Calculated properties

HSE06 run on LiAlF4 (Cccm) finished: computed minimum direct energy gap = 9.80 eV, mass per unit volume = 2.54 g/cm^3, E_compound − E_competing phases = -1 meV atom⁻¹